amorphous InGaZnO4 of low density (5.53 g/cm³), O atom (bonded to 1 In and 2 Zn; 3.29 Å from the defect) at an O vacancy (charge 0; the missing O was bonded to 2 Ga and 2 Zn; nearest metals Ga at 1.2 Å, Zn at 1.8 Å, Zn at 1.9 Å, Ga at 2.6 Å and Ga at 2.9 Å); LAK on r²SCAN geometries (remark: such values missed their lab check; a learned potential made the glass); ¹⁷O quadrupole coupling C_Q (eQV_zz/h): 4.42 MHz